With r²SCAN, we obtain for cleavage through a sheet of interstitial H in the (111) plane of Al in Fm-3m (4.84 H per nm² or 1 per 3 primitive cells of the plane, neutral cell, cut between atomic planes 2.30 Å apart, with H in the crystal before cleaving) (remark: estimated from the stress that remains) an out-of-plane expansion at the sheet of 0.16 Å.